Calculated properties

Calculations on the Sb_Bi defect in kawazulite (Bi2Te2Se) (substitution level 1/14) with rev-vdW-DF2 (remark: doubtful: it includes the strain energy of another functional's geometry) yield a substitution energy of 0.29 eV.

Calculations on the Sn_Pd defect in pyrite-type palladium pernitride (substitution level 1/16) with MACE-MPA-0 (machine-learned potential) yield a substitution energy of 0.40 eV.